Simulation summary

Crystal	Symmetry	System	Functional	Remark	Result
anatase titania	I41/amd, No. 141	Mn_{Ti} center, charge +1, spin 2, about Cs symmetry, nucleus: O with 1 Mn at 1.88 Å and 2 Ti at 1.95 Å, 1.88 Å from the atom with the most spin	HSE06	a lower, rearranged state exists; a state with opposed spins is lower; the ground state is unsure	smallest-magnitude principal value of the ¹⁷O hyperfine tensor -0.40 MHz; oxygen-17 hyperfine interaction tensor eigenvalue with the middle absolute value -4.68 MHz; principal component of A(¹⁷O) with the largest absolute value 5.39 MHz; core-polarisation term of the isotropic ¹⁷O HFCC -0.13 MHz
single Rh adatom at a close-packed step on the Ag(100) surface	-	-	RPBE	the same calculation in r2SCAN+rVV10 missed its lab check on metal adatoms; the adatom is metastable, as it's lower once it enters or rearranges the surface	E_ad at the lower side of the step edge (isolated-atom reference, negative = stable) -3.079 eV
Al(N(CH3)2)2(dmap) adsorbed on Al/Cu-terminated η2-CuAl(001) (axes b < c < a)	-	dmap: 1-dimethylamino-2-propoxide	detailed balance with unit sticking on rev-vdW-DF2	this method missed its lab check on binding energies	log₁₀ of the desorption rate coefficient in s⁻¹ at 200 °C -12.4; log₁₀ of the desorption rate coefficient in s⁻¹ at 300 °C -6.4; log₁₀ of the desorption rate coefficient in s⁻¹ at 400 °C -2.2
bare monoclinic ZrO2(001)	-	ordered monolayer of the carboxylic acid C7H6O2 (R-COOH → RCOO* + H*, R = phenyl, H* on a surface anion), 3.73 molecules per nm², 1 per cell	optB88-vdW on rev-vdW-DF2 geometries	this kind of calculation missed its lab check; such changes were mostly too negative; the surface may rebuild to a lower form; includes a rearrangement of the surface	coating-induced vacuum level shift without band bending -1.99 eV
amorphous Ga-Zn mixed oxide with a molar Ga-to-Zn ratio of 1:1	-	O atom (neighbours Zn at 1.98 Å (which has 4 O), Zn at 1.98 Å (4 O), Zn at 2.01 Å (4 O), Zn at 2.03 Å (4 O); 2.69 Å from the defect) at an O vacancy (charge +2; the missing O was bonded to 1 Ga and 2 Zn; nearest metals Zn at 1.9 Å, Ga at 2.4 Å, Zn at 2.4 Å, Ga at 2.7 Å and Zn at 2.8 Å)	HSE06 on r2SCAN geometries	such values missed their lab check; a learned potential made the glass	nuclear quadrupole coupling constant C_Q of ¹⁷O -2.21 MHz; η (EFG) 0.78
diffusion of the pair of substitutional Cl and a vacancy on Ru sites along the Σ5 (310)[001] symmetric tilt grain boundary in CsCl-type RuAl	-	-	PBEsol	not checked against measurements; a path might leave an antisite behind	minimum migration barrier over directions, relative to the bulk value -0.95 eV; migration barrier in the easiest direction minus the bulk's, plus the segregation energy -3.45 eV
gallium(III) phosphide	-	H_{i}–V_{Ga} complex, charge 0, spin 1, about C3v symmetry, nucleus: P with 1 H at 1.41 Å and 3 Ga at 2.36 Å, 3.94 Å from the atom with the most spin	r2SCAN on HSE06 geometries	-	Voronoi spin population of the atom 0.008 electrons
near-interfacial H_i defect in the SiO2-on-4H-SiC(1-100) structure	-	1.8 Å past interface 2 into the amorphous SiO2, for q = +1 bound to 1 O, for q = -1 bound to 1 O, E_F at the 4H-SiC valence-band edge, reference H2 molecules	r2SCAN	one site in one model; involves a charge that breaks a bond of the interface's own; the H stays a proton, with its electrons on the stack's own atoms; not checked against measurements	formation energy of the defect with charge q = 0 -0.16 eV; formation energy of the defect with charge q = -1 0.96 eV
the reaction Si3H8* → SiH3SiH2SiH2* + H* on Si-terminated C54-TiSi2(111) precovered with 1.7 C6H6 per nm²	-	1.82 nm² cell	harmonic transition-state theory on optB88-vdW//rev-vdW-DF2	the same calculation in rev-vdW-DF2 missed its lab check on clean surfaces' barriers; an adsorbed state may be short-lived; the saddle is mainly another motion than the bond's breaking; may be too fast, as any rise to the separated fragments isn't counted	log10 of the backward rate constant in site⁻¹ s⁻¹ at 300 °C and unit coverages 8.9
boron arsenide	F-43m, No. 216	[111] tensile test at a constant confining pressure of 8 GPa, other stresses relaxed, stress and strain measured from the hydrostatically compressed state	PBEsol	not checked against measurements	tensile σ_ideal (first true-stress peak) 38.5 GPa; engineering strain corresponding to the ideal tensile strength 17.5 %
hydroxylated (111) face of MgO carrying 13.1 bridge-bonded OH groups per square nanometer, onto which 4.4 HCl per square nanometer have been adsorbed	-	0.92 nm² surface cell	r2SCAN+rVV10	a rebuilt layer, which a real surface needn't reach; from a provisional projection	mean H-O ICOHP for added H bonded to 1 O -8.25 eV; mean ICOBI per H–O bond, added H with 1 O neighbours 0.66
rock-salt PbSe	Fm-3m	interstitial Mg	DD-RSH-CAM + a hydrogenic model with r2SCAN's band mass	a lower state may be missing; spin-orbit coupling matters here, and is left out; this method missed its lab check	(2+/+) charge transition level above the VBM 0.54 eV; (2+/+) charge transition level below the CBM 0.00 eV; (+/0) charge transition level above the VBM 0.54 eV; (+/0) charge transition level below the CBM 0.00 eV
indium(III) arsenide	F-43m, No. 216	under uniaxial compression along [100], all other stress components relaxed	r2SCAN	-	lateral strain normal to both the load axis and [010] at 0.8% axial compression 0.3 %; lateral strain normal to both the load axis and [010] at 2% axial compression 0.7 %; lateral strain normal to both the load axis and [010] at 4% axial compression 1.5 %; lateral strain normal to both the load axis and [010] at 6% axial compression 2.3 %; lateral strain normal to both the load axis and [010] at 8% axial compression 3.1 %; lateral strain normal to both the load axis and [010] at 10% axial compression 3.9 %
the gas-phase abstraction ScCp2Cl + SiH3 → ScCp2 + SiH3Cl	-	-	PBE0-D3(BJ)//ωB97X-D3(BJ)	the same calculation in ωB97M-V missed its lab check on transition metals' reaction enthalpies	molar reaction enthalpy Δ_rH at T = 298 K 31.3 kJ/mol
IrO2	P42/mnm	Au migration by the vacancy mechanism, on Ir's site, paired with a vacancy of Ir	r2SCAN	not checked against measurements; a structure wasn't relaxed in its final electronic state; activation energies built on it missed their lab check	migration barrier within the (001) plane 4.64 eV; upper-bound activation energy for migration in three dimensions 4.89 eV; highest transition-state energy among the impurity hops, referenced to the ground-state impurity–vacancy complex 3.86 eV
bilayer of GaSe-type GaInS2 (S-In-Ga-S from the bottom) on SnSe2 sliding from AbC AccA to AbC BaaB stacking	-	site letters run upward, cations lowercase and anions uppercase, layers constrained to equal in-plane lattice constants	LDA	not checked against measurements	peak sliding shear stress from AbC AccA stacking 331 MPa
InMe3 adsorbed on fluorinated rutile GeO2(110), with 5.6 terminal F and 5.6 bridging F per nm²	-	molecular adsorption, coverage 0.93 nm⁻²	r2SCAN+rVV10	partly dissociated, with a bond stretched by over 18%; the gap nearly closes, so it's sensitive to the cell and method; at best metastable, as a reacted form is lower in r2SCAN+rVV10	change in nonlocal dispersion energy on adsorption -0.36 eV
C-type yttria	-	V_{Y}–V_{O} complex, charge -2, spin 1/2, on the Y site with 6 O at a mean 2.28 Å, about C1 symmetry, nucleus: Y with 5 O at 2.11 to 2.34 Å, 3.7 Å from the atom with the most spin	HSE06	hardly checked against measurements for such a metal; the orbital term is left out, and may be large; the isotropic part lacks core polarization	isotropic HFCC of ⁸⁹Y -31.4 MHz; Y-89 axial HFCC b (A∥ = a_iso + 2b) -3.70 MHz
melt-quenched amorphous InGaZnO4 (quench rate 270 K/ps)	-	O atom (neighbours Zn at 1.94 Å (which has 4 O), Ga at 1.95 Å (5 O), In at 2.15 Å (6 O), In at 2.24 Å (6 O)), defect-free, melt-quenched sample 3, broadened by 1 eV, energy scale aligned to the experimental peak of ZnO	r2SCAN with a full core hole	such values missed their lab check; a learned potential made the glass	O K-edge absorption onset at a cross section of 0.25 Mb 532.15 eV; O K-edge absorption centroid position in the 528–548 eV window 538.45 eV; position of the 1st of 4 absorption peaks at the O K edge 534.9 eV; O K-edge absorption peak energy (2nd of 4 peaks) 536.5 eV; O K-edge absorption peak energy (3rd of 4 peaks) 539.8 eV; oxygen K-edge absorption peak energy (4th of 4 peaks) 542.9 eV
a-InGaZnO (In:Ga:Zn = 2:3:1)	-	O atom (bonded to 2 In, 1 Ga and 1 Zn; 3.64 Å from the defect) at interstitial H (charge -1; as a hydroxyl; nearest metals Zn at 2.4 Å, In at 2.5 Å, In at 2.5 Å, Ga at 2.7 Å and Ga at 2.7 Å)	r2SCAN	such values missed their lab check; a learned potential made the glass; metals trap two of the electrons, and in HSE06 such forms are almost never as stable as charge +1	nuclear quadrupole coupling constant C_Q of ¹⁷O -2.61 MHz; η (EFG) 0.87
TiN/Al0.67Sc0.33N/TiN stack in short circuit ((0001)-oriented wurtzite film, Ti-terminated (111) electrodes)	-	8 cation planes thick, ordered alloy with zigzag chains of the rarer cation, rock-salt TiN strained to fit the film, single domain, with Mg in place of all the outermost cations at its top interface, polarized away from the top interface, planes counted from the interface that the polarization points away from	r2SCAN+rVV10	not checked against measurements; the electrode is strained by up to 5.6%	DOS at the Fermi level in cation layer 7 0.0075 per eV per cation; DOS at the Fermi level in cation layer 8 0.029 per eV per cation
CH3-functionalized amorphous SiO2 (4.1 Si-CH3 per nm²)	-	one impact of a neutral 5 eV H atom, θ_i = 0°, aimed at a spot 0.1 Å from the highest-lying Si atom, trajectory line 1.28 Å from H lying 1.7 Å above the top and 1.40 Å from C lying 0.8 Å above the top, T = 0 K, depth counted down from the host's highest atom, negative above it	r2SCAN molecular dynamics	one trajectory, not a mean; a learned potential made the glass	depth of the impinging particle after 0.3 fs of simulation time -4.23 Å; depth of the impinging particle after 2.3 fs of simulation time -3.60 Å; depth of the impinging particle after 4.4 fs of simulation time -2.98 Å; depth of the impinging particle after 6.4 fs of simulation time -2.35 Å; depth of the impinging particle after 8.5 fs of simulation time -1.74 Å; depth of the impinging particle after 10.7 fs of simulation time -1.14 Å
AlCl* on Al-terminated D0₂₃ (tI16) ZrAl3(110)	-	-	detailed balance with unit sticking on rev-vdW-DF2	this method missed its lab check on binding energies; some starts fell apart, so it may be short-lived	log₁₀ of the desorption rate coefficient in s⁻¹ at 200 °C -3.5; log₁₀ of the desorption rate coefficient in s⁻¹ at 300 °C -0.2; log₁₀ of the desorption rate coefficient in s⁻¹ at 400 °C 2.0
MgZnO2 (Pmc21) with Si on 6.25% of the Mg sites (1.3×10²¹ cm⁻³)	-	ordered alloy, periodic array of neutral dopants, at the undoped r2SCAN lattice, no spin-orbit coupling	r2SCAN	the same calculation in HSE06 missed its lab check	Burstein–Moss shift of the undoped host at the same electron concentration in the rigid-band approximation 1.588 eV; Drude effective mass of the dopant-free host with as many conduction electrons, modelled with rigid bands 0.601 m_e; bare plasma frequency ω_p of the pristine host under rigid-band n-type doping to the same carrier density 2.46 eV